r2SCAN meta-GGA run on BiScTe2 in R-3m, no. 166 finished: volume per atom = 30.3 Å3/atom
r²SCAN+rVV10 run on BiAuTe in C2/c, no. 15 finished: volume per atom = 28.5 Å3/atom
r2SCAN meta-GGA run on ThPt15In2Sn2 in R-3m, no. 166 finished: volume per atom = 16.8 Å3/atom
HSE06+D3 run on BiCuSe2 in Pnma finished: volume per atom = 23.6 Å3/atom
HSE06 hybrid DFT run on Al3O3N in P6_3/m, no. 176 finished: volume per atom = 11.7 Å3/atom
r²SCAN+U run on MgCo2MnO6 in R3 finished: volume per atom = 9.1 Å3/atom
r2SCAN meta-GGA run on LaBeB3O7 in Pc, no. 7 finished: volume per atom = 8.5 Å3/atom
r²SCAN+rVV10 run on NaCl-type thulium monosulphide finished: volume per atom = 19.5 Å3/atom
revTPSS run on Y2Re3In in R-3m, no. 166 finished: volume per atom = 19.2 Å3/atom
r²SCAN+U run on FeNb11O12 in I4/mmm, no. 139 finished: volume per atom = 12.4 Å3/atom
r²SCANh run on La2InN3 in C2/c, no. 15 finished: volume per atom = 17.3 Å3/atom
r²SCAN+rVV10 run on B4O3N2 in P1, no. 1 finished: volume per atom = 9.3 Å3/atom
r²SCAN+U run on NH4CuSO3 in R-3, no. 148 finished: volume per atom = 9.8 Å3/atom
r2SCAN meta-GGA run on ordered Hf0.5Ti2.5Sb in P-4m2, no. 115 finished: volume per atom = 18.5 Å3/atom
rev-vdW-DF2 run on Be2B3C2N7 in Cm, no. 8 finished: volume per atom = 9.0 Å3/atom
r2SCAN meta-GGA run on NaBe2Bi2 in I4/mmm finished: volume per atom = 23.4 Å3/atom